r²SCAN+rVV10 predicts that K2NbRhP2 in Ibam has a density of 4.16 g/cm^3, an energy relative to the most stable decomposition products of 173 meV/atom, an atomisation energy per atom of 4.17 eV/atom and an electronic DOS g(E_F) of 0.39 per eV per atom.

r²SCAN gives full-Heusler Co2TiSi (spin polarization neglected) a density of 7.04 g/cm^3, an atomisation energy per atom of 5.22 eV/atom and an electronic DOS g(E_F) of 1.32 per eV per atom.

PBEsol predicts that Li5CSe2 in C2/m has a density of 2.64 g/cm^3.

r²SCAN predicts that NaTmS2 in R-3m has a density of 4.87 g/cm^3 and an energy relative to the most stable decomposition products of -175 meV/atom.

r²SCAN+rVV10 gives Nd3Cu3Sb4 in I-43d a density of 8.08 g/cm^3 and an energy relative to the most stable decomposition products of -9 meV/atom.

r²SCAN+rVV10 predicts that Sn2Ge5Te2I10 in P-3m1 has a density of 5.27 g/cm^3, an energy relative to the most stable decomposition products of 28 meV/atom and an atomisation energy per atom of 2.76 eV/atom.

r²SCAN predicts that NaCo4Se4 in Pmm2 has a density of 4.75 g/cm^3, an energy relative to the most stable decomposition products of 78 meV/atom, an atomisation energy per atom of 3.72 eV/atom and an electronic DOS g(E_F) of 0.38 per eV per atom.

r²SCAN+rVV10 gives FeTe in Cmme a density of 6.06 g/cm^3, an energy relative to the most stable decomposition products of -25 meV/atom and an atomisation energy per atom of 3.82 eV/atom. Experiment gives FeTe (P4/nmm) a density of 6.8 g/cm³ and a cohesive energy of 650 kJ/mol (heats of formation).

r²SCAN predicts that LiMg2AlS4 in Pmn21 has a density of 2.05 g/cm^3, an energy relative to the most stable decomposition products of 11 meV/atom and an atomisation energy per atom of 4.12 eV/atom.

r²SCAN+U gives monoclinic VO2 in P21/c a density of 4.65 g/cm^3 and an energy relative to the most stable decomposition products of -9 meV/atom. Experimentally, it has a density of 4.65 g/cm³ (monoclinic, X-ray density).

r²SCAN gives Ag2BaGeS4 in I-42m a density of 4.85 g/cm^3, an energy relative to the most stable decomposition products of -33 meV/atom and an atomisation energy per atom of 3.87 eV/atom. As measured, it has a density of 4.898 g/cm³ (tetragonal, calculated from X-ray cell).

r²SCAN gives Hf3AlN in Cmcm a density of 11.55 g/cm^3, an energy relative to the most stable decomposition products of -35 meV/atom and an electronic DOS g(E_F) of 0.46 per eV per atom. Measurements on Hf3AlN (phase not stated) find a density of 11.2 g/cm³ (ceramic).

r²SCAN gives Al2Cr2S5 in P-3m1 a density of 3.01 g/cm^3, an energy relative to the most stable decomposition products of 30 meV/atom, an atomisation energy per atom of 4.29 eV/atom and an electronic DOS g(E_F) of 0.17 per eV per atom.

r²SCAN gives chalcopyrite BeCN2 a density of 3.34 g/cm^3 and an atomisation energy per atom of 5.71 eV/atom.

PBE predicts that urea (CH4ON2) in P-421m has a density of 1.26 g/cm^3, an energy relative to the most stable decomposition products of -3 meV/atom and an atomisation energy per atom of 4.35 eV/atom.

r²SCAN gives VPt2Zn in I4/mmm a density of 14.58 g/cm^3, an atomisation energy per atom of 4.98 eV/atom and an electronic DOS g(E_F) of 0.61 per eV per atom.

PBE predicts that pyrite-type PbO2 in Pa-3 has a density of 9.80 g/cm^3, an energy relative to the most stable decomposition products of 47 meV/atom, an atomisation energy per atom of 3.81 eV/atom and an electronic DOS g(E_F) of 0.08 per eV per atom. Experimentally, PbO2 (P42/mnm) has a cohesive energy of 232 kcal/mol. Experimentally, PbO2 (tetragonal, P42/mnm) has a density of 9.37 g/cm³.

r²SCAN gives VCr2B2 in Pmma a density of 6.24 g/cm^3, an energy relative to the most stable decomposition products of 84 meV/atom, an atomisation energy per atom of 5.26 eV/atom and an electronic DOS g(E_F) of 0.34 per eV per atom.

r²SCAN+rVV10 predicts that BaGa2Ge2O8 in C2/c has a density of 4.51 g/cm^3, an energy relative to the most stable decomposition products of 28 meV/atom and an atomisation energy per atom of 5.24 eV/atom.

r²SCAN gives Ba2Fe2O5 in Imma a density of 5.90 g/cm^3 and an atomisation energy per atom of 5.39 eV/atom.

r²SCAN predicts that MgTi3C2 in P63/mmc has a density of 3.87 g/cm^3, an atomisation energy per atom of 5.88 eV/atom and an electronic DOS g(E_F) of 0.40 per eV per atom.

r²SCAN predicts that Mn2Rh4AlSn in P4/mmm has a density of 9.61 g/cm^3, an energy relative to the most stable decomposition products of -12 meV/atom, an atomisation energy per atom of 5.12 eV/atom and an electronic DOS g(E_F) of 0.15 per eV per atom.

r²SCAN gives Ta4BeB7 in P-6m2 a density of 12.07 g/cm^3, an energy relative to the most stable decomposition products of 32 meV/atom, an atomisation energy per atom of 7.29 eV/atom and an electronic DOS g(E_F) of 0.22 per eV per atom.

r²SCAN+D4 gives AlICl2 in C2/m a density of 2.70 g/cm^3 and an energy relative to the most stable decomposition products of 50 meV/atom.